{"compound": "rutile SnO2", "space_group": "P42/mnm", "system": "W replacing Sn, charge state +2", "method": "HSE06 (partly with r²SCAN force constants) + T-matrix", "remark": "not checked against measurements; the defect's scattering is probably a little low; a charged defect's resonance can depend on the cell's size; the change in the bonds probably reaches beyond the atoms calculated", "lowest resonant phonon-scattering frequency (sharp or broad, from the scattering phase shifts) [THz]": 2.2}
{"compound": "AlN", "system": "Y replacing Al, neutral charge state", "method": "HSE06 (partly with r²SCAN force constants) + T-matrix", "remark": "not checked against measurements", "lowest resonant phonon-scattering frequency (sharp or broad, from the scattering phase shifts) [THz]": 3.7}
{"compound": "beta-Si3N4", "system": "H replacing N, +2 charged defect at the 2c N site on the threefold rotation axis", "method": "HSE06 (partly with r²SCAN force constants) + T-matrix", "remark": "not checked against measurements; the defect's scattering is probably a little low; a charged defect's resonance can depend on the cell's size; this method makes the pure crystal's conductivity far too high; rough, as a distortion around the defect is nearly unstable", "lowest resonant phonon-scattering frequency (sharp or broad, from the scattering phase shifts) [THz]": 3.7}